We ran WC on Al1 In3 N6 Sc2 in P31m, no. 157 (remark: doubtful: it includes the strain energy of another functional's geometry) and found that its mixing enthalpy with respect to P3m1 AlInN₂ and P3m1 ScInN₂ is -3.568 meV atom⁻¹.